Calculations on the Al(111)/Al₀.₆₇Sc₀.₃₃N(0001)/Mo(110) capacitor, listed top to bottom, with wurtzite Al₀.₆₇Sc₀.₃₃N, short-circuited (8 cation planes thick, ordered alloy with zigzag chains of the rarer cation, bcc Mo and fcc Al strained to fit the film, abrupt single-domain model, polarized away from the top interface) with TASK on r2SCAN+rVV10 geometries (remark: the same calculation in HSE06 missed its lab check; an electrode reconstructed) yield an electron barrier height for polarization directed away from the interface of 1.33 eV, an electron injection barrier at the electrode to which the polarization points of 1.81 eV, a hole Schottky barrier height with polarization pointing away from the interface of 2.72 eV and a hole barrier Φ_h at the interface with positive bound polarization charge of 2.23 eV. Calculations on Zr on La's site next to interstitial O in hexagonal La2O3 [P-3m1] (charge -1, atom: O with 1 Zr at 1.94 Å, 1 O at 2.42 Å and 3 La at 2.53 Å, part of the defect) with DFT (r2SCAN) yield a ground-state partial charge on oxygen from Bader analysis of -1.31 e. With r2SCAN+rVV10, we obtain for H at the coherent Cu(111)–2 ML h-BN interface (one solute atom per 0.66 nm², matched at 1:1 surface cells, rotated by 0°, BN strained by 0.7% and 0.7%) (remark: not checked against measurements; an idealized interface, with no sites tried inside the BN) a ΔE_seg for the lowest-energy segregation site, bulk Cu interstitial reference (negative = attractive) of -0.63 eV. With r2SCAN+rVV10, we obtain for a bilayer of WSiGeN4 (N-Si-N-W-N-Ge-N from the bottom) on WSi2N4 in AbBcBbA BaAcAaB stacking (sites lettered from the bottom, anions in capitals, strained to a common lattice) (remark: not checked against measurements) an E_VBM(Γ) − E_vac (top side) of -5.636 eV, a fraction of the VBM state localized on layer 1 from the bottom of 52 %, a fraction of the VBM state localized on layer 2 from the bottom of 48 %, an E_C(K) − E_vac,top of -3.656 eV, a CBM weight on layer 1 from the bottom of 0.00 % and a CBM weight on layer 2 from the bottom of 100 %. With PBE0-D3(BJ)/SMD//B3LYP-D4, we obtain for the aqueous cleavage of the Si-N bond of Si(OH)3-NHSi(NH2)3 (a cluster model of silicon nitride) by HF with H3O⁺ (3 further explicit waters, etchant at 1 mol/L, its parts already together, associative path) (remark: this method missed its lab check) a G_rel of the reactant complex (RC) at 25 °C, with the infinitely separated reactants set to zero of -48.5 kJ/mol, a free energy of the Si–F bond-forming transition state TS1 relative to the isolated reactants at 25 °C of -19.0 kJ/mol, a G(first intermediate, adduct) − G(separated reactants) at 25 °C of -30.9 kJ/mol, a relative free energy of the second transition structure (H transfer) at 25 °C, with the sum of the isolated reactants set to zero of -6.5 kJ/mol, a Gibbs energy ΔG of the 2nd intermediate (addition complex) relative to the infinitely separated reactants at 25 °C of -55.2 kJ/mol and a Gibbs free energy of TS3 (Si-N bond cleavage) relative to the separated reactants at 25 °C of -47.4 kJ/mol. Calculations on atomic O adsorbed on Ru(0001) precovered with 1.3 cod per nm² (1.59 nm² cell, cod: 1,5-cyclooctadiene) with rev-vdW-DF2 (remark: this method missed its lab check on clean surfaces; the clean surface's cell may differ in width) yield a ΔΔE_ads vs. clean surface (positive = weaker binding) of 0.05 eV. Calculations on a Zr atom (in C9H17N2Zr; bonded to H, 2 N and 6 C, and to 3 O of the surface) of the adsorbed product of the step O-H* + ZrCp(NMe2)3 → O-Zr(C5H5)(NMe2)2* + HNMe2 on surface-hydroxylated m-HfO₂(001) (7.6 OH_br/nm²) (coverage 0.95 per nm²) with r2SCAN+rVV10 (remark: the product may have lower forms) yield a Zr–H bond length of 2.27 Å, a smallest bond length d(Zr–N) of 2.30 Å, a Zr-N bond length (max) of 2.45 Å, a smallest bond length d(Zr–C) of 2.56 Å, a Zr-C bond length (max) of 2.67 Å and a distance from Zr to the nearest surface O atom of 2.11 Å. Calculations on Si₂Cl₆* → 2 SiCl₃* over Si-terminated tetragonal MoSi₂(112) bearing 12.1 F atoms/nm² (1.24 nm² cell) with optB88-vdW//rev-vdW-DF2 (remark: the same calculation in rev-vdW-DF2 missed its lab check on clean surfaces' barriers; the surface itself rearranges; may include a further rebuilding of the surface; the clean surface's value is doubtful; only an estimate, as no saddle converged; it binds differently on the clean surface) yield a ΔE_a,app (covered − clean), with gas-phase reference states of 2.29 eV. Calculations on an N atom (bonded to 1 H at 1.03 Å and 2 Si at 1.72 to 1.75 Å; 2.5 Å from the defect's centre; 2.6 Å into the amorphous Si3N4 from the interface at the metal face (0001) of Al0.25Ga0.75N) at an N dangling bond (backed by two Si and one Ga) (charge 0; spin moment 1 μB; 1.1 Å into the amorphous Si3N4 from the interface at the metal face (0001) of Al0.25Ga0.75N) in a stack of Al₀.₂₅Ga₀.₇₅N with Si₃N₄ films on its polar faces with HSE06 ΔSCF (remark: atoms' shifts narrowly missed their lab check; one small model of the interface; the mean of any spin-split line) yield a N 1s binding energy shift with respect to the same atom without the defect of -0.15 eV. With r2SCAN+rVV10, we obtain for a C atom (in C9H17N2Zr; bonded to 3 H and N; one of 4 alike) of the adsorbed product of the step O-H* + ZrCp(NMe2)3 → O-Zr(C5H5)(NMe2)2* + HNMe2 on hydroxylated α-Al2O3(0001), with 5.1 terminal OH and 5.1 bridging OH per nm² (coverage 0.73 per nm²) (remark: the product may have lower forms) a smallest bond length d(C–H) of 1.09 Å, a C-H bond length (max) of 1.10 Å, a C–N bond length of 1.45 Å and a height above the topmost non-hydrogen atom of the adsorbate-free surface of 3.5 Å. Calculations on an O atom (bonded to 1 In, 2 Ga and 1 Zn; 2.65 Å from the defect) at an O vacancy (charge 0; the missing O was bonded to 2 In and 2 Ga; nearest metals Ga at 1.8 Å, In at 1.9 Å, Ga at 2.4 Å, In at 2.6 Å and Ga at 3.4 Å) in low-density amorphous InGaZnO₄ (5.53 g/cm³) with HSE06 on r2SCAN geometries (remark: such values missed their lab check; a learned potential made the glass) yield a ¹⁷O C_Q of 2.97 MHz. With LAK + Landauer transport, we obtain for P substituting for Co at the Σ9 (221)[1-10] symmetric tilt grain boundary in fluorite CoSi2 (2.36 solute atoms per nm²) (remark: the same calculation in r2SCAN missed its lab check on pure metals' clean boundaries; the solute hardly binds there; the solute's site lies off the boundary plane; may not be converged) an increase in resistance-area product over the clean boundary of 0.020 fΩ m², a Sharvin-corrected specific resistance of 2.08 fΩ m², a ⟨R⟩, average electron reflection probability of 62.6 % and a Landauer conductance per unit area of 0.3015 ×10¹⁵ S/m². With PBEsol on HSE06 geometries, we obtain for Mo_Sn in rutile SnO₂ [P4₂/mnm, No. 136] (charge +1, spin 1/2, about D2h symmetry, nucleus: Mo with 6 O at 1.94 to 1.99 Å, part of the defect and with the most spin) a N↑ − N↓ in the atom's Voronoi cell of 0.689 electrons. Calculations on a surface Ta atom (bonded to 10 Ta, and to 2 Cl and Mo of the adsorbate; 0.1 Å above the adsorbate-free surface's top heavy atom; one of 2 alike) beside intact adsorbed MoCl5 on adsorbate-free Ta(110) (coverage 0.81 per nm²) with PBEsol ΔSCF on r2SCAN+rVV10 geometries (remark: its lab check passed, but had no case like this; at best metastable, as a reacted form is lower) yield a Ta 4f7/2 core-level binding energy (CLBE, Fermi-level reference, aligned to one measured peak) of 22.28 eV and a XPS chemical shift of Ta 4f7/2 from the substrate component of 0.71 eV. Calculations on a vanadium-for-carbon substitution in Si₂CN₄ [Aea2, No. 41] with hybrid DFT (HSE06) (remark: less sure for a partly filled d or f shell; the carriers may be the host's own; a charge may not be stable; the host's gap may be too narrow; this method missed its lab check) yield a (3-/2-) charge transition level above the VBM of 5.36 eV and a (3-/2-) charge transition level below the CBM of 0.42 eV. With r2SCAN+rVV10//rev-vdW-DF2, we obtain for the reaction AlH₃(N(CH₃)₃)* → AlH₃* + N(CH₃)₃* on Mo(110) carrying 5.3 preadsorbed I per nm² (1.12 nm² cell) (remark: the same calculation in rev-vdW-DF2 missed its lab check on clean surfaces' barriers; the layer rearranges into a higher form than its reference, and a lower one may exist; no saddle, and the path may rise further) a top of the proposed energy profile, with the gas-phase reactant as the zero of energy of -0.98 eV.